Compound  Symmetry  Functional  Total magnetic moment per atom [μB/atom]
CsScMnBr₆  P312  HSE  0.56